Computed values

Crystal; Case; Method; Remark; Result
amorphous-phase Ga₂O₃; "Ga atom (bonded to 5 O; 3.51 Å from the defect) at interstitial H (charge -1; as H on metal; nearest metals Ga at 1.6 Å, Ga at 2.1 Å, Ga at 2.8 Å, Ga at 2.8 Å and Ga at 3.5 Å)"; r2SCAN; "not checked against measurements; a learned potential made the glass; usually not the lowest form at this charge; without the cell's charged background, about 0.2 eV higher per unit of positive charge; with the core hole its sign may differ"; "initial-state Ga 1s binding-energy shift (relative to its element's mean in the defect-free film) -0.29 eV; initial-state Ga 1s binding-energy shift (relative to the same atom without the defect) -0.10 eV"
a-InGaZnO₄ at a low density of 5.24 g/cm³; "Ga atom (neighbours O at 1.81, 1.82, 1.84 and 1.86 Å; nearest metal In at 3.10 Å), pristine, quenched model 8"; r2SCAN; "not checked against measurements; a learned potential made the glass"; initial-state Ga 1s binding-energy shift (relative to its element's mean in the defect-free film) -0.15 eV